{"compound": "SrRhGeSi2", "space_group": "I4mm, #107", "system": "arsenic replacing silicon, 1 out of 10", "method": "BLYP", "density of states within about 0.4 eV of the Fermi level [states/eV per atom]": 0.357}
{"compound": "TiTa4NbC6", "space_group": "P3m1, #156", "system": "neutral missing carbon atom (site 1 of 6), 48 atoms/cell", "method": "r²SCAN+rVV10", "density of states within about 0.4 eV of the Fermi level [states/eV per atom]": 0.304}
{"compound": "In", "space_group": "I4/mmm", "method": "HSE06", "density of states within about 0.4 eV of the Fermi level [states/eV per atom]": 0.435}
{"compound": "CrAl5", "space_group": "C2/c, #15", "method": "PBEsol", "density of states within about 0.4 eV of the Fermi level [states/eV per atom]": 0.371}